Computed values

cubic perovskite BaMoO₃ in Pm3̄m, neutral barium vacancy defect (VBa), calculated in a cell of 40 atoms / rSCAN / D(E) averaged from about 0.4 eV below to about 0.4 eV above E_F: 0.372 states/eV per atom
Ti2HfCN2 in P3m1, P substituting for N (next to 3 Hf and 3 Ti), 12.5% P / DFT-PBE / D(E) averaged from about 0.4 eV below to about 0.4 eV above E_F: 0.343 states/eV per atom
C14 SrMg₂ in P6₃/mmc / DFT-PBEsol / D(E) averaged from about 0.4 eV below to about 0.4 eV above E_F: 0.725 states/eV per atom
RuCuAg in I4mm / DFT-PBEsol / D(E) averaged from about 0.4 eV below to about 0.4 eV above E_F: 0.901 states/eV per atom